Calculated properties

At the r²SCAN+rVV10 level, ordered InAs0.25P0.75 (P6_3mc) shows a formation energy per atom of -0.35 eV atom⁻¹.
According to DFT-r2SCAN, Lu2Rh3Al9 (Cmcm) has a formation energy per atom of -0.87 eV atom⁻¹.
At the r²SCAN+rVV10 level, ordered Rb0.5Li0.5NbSe2 (P-3m1) shows a formation energy per atom of -1.20 eV atom⁻¹.
According to DFT-r2SCAN, Ca2BAsN4 (I-4) has a formation energy per atom of -0.77 eV atom⁻¹.